Computed values

* Ge(100)-(2×1), with one OH and one H on each dimer, and every OH on the same side of the row, surface Ge atom (bonded to 4 Ge; 2.9 Å below the surface's top heavy atom; one of 8 alike): PBEsol ΔSCF on r2SCAN+rVV10 geometries (remark: a 3p hole stands in for the 3d one) germanium 3d5/2 ionisation energy referred to the vacuum level and calibrated against one measured line 33.81 eV, Ge 3d5/2 core-level shift with respect to the substrate line -0.06 eV